PBEsol run on Gd2C (digadolinium carbide) (R-3m, No. 166), under uniaxial strain of -3% in the [0001] direction, other dimensions fixed finished: nearest-neighbor distance averaged over all atoms = 2.462 angstrom, shortest C nearest-neighbour distance = 2.462 angstrom, maximum first-shell bond length around carbon = 2.462 angstrom
MACE-MPA-0 (machine-learned potential) run on TaWMo4RhIr (Pmm2, No. 25) finished: bulk modulus = 285 GPa
HSE06 run on La3CuN3 (P4/mmm, No. 123) finished: lowest optical phonon frequency at Γ (imaginary shown as negative) = 92.18 1/cm
PBEsol run on Cu2GeSe3 (copper germanium selenide) (Cc, No. 9), +0.5% axial strain in the [100] direction finished: energy difference ΔE with respect to the unstrained lattice = 0.125 meV atom⁻¹, uniaxial stress σ (positive in tension) = 0.411 GPa
PBEsol+DMFT run on ScV2Ga4 (I4/mmm, No. 139), under 8 GPa finished: largest screened d-shell local moment in the paramagnetic phase = 0.259 μB, largest instantaneous d-shell magnetic moment = 1.895 μB, effective mass enhancement = 1.243
r²SCAN run on Ca2NbIrO6 (Fm-3m) finished: polycrystalline Poisson's ratio ν (Hill average) = 0.390
HSE06 run on Ga2Al2AsSb3 (Fmm2, No. 42) finished: calculated minimum vertical band gap = 1.207 eV
r²SCAN run on half-Heusler TiPtSn (F-43m, No. 216) finished: isotropic shear modulus μ (Hill approximation) = 63.06 GPa, E_VRH = 166.1 GPa, C11 = 219.6 GPa, C12 = 116.9 GPa, C44 = 72.35 GPa
PBEsol run on PbTiP2O8 (C2/m, No. 12) finished: mean atomic volume = 13.1 A^3/atom
PBEsol run on V2Al (I4/mcm, No. 140) finished: total magnetic moment per atom = 0.18 μB/atom
HSE06 run on Ba2Cu2Cd2O5 (C2/m, No. 12) finished: E_f = -1.40 eV/atom
PBEsol run on MgZr2ScRu2 (I4mm, No. 107) finished: E_f = -0.40 eV/atom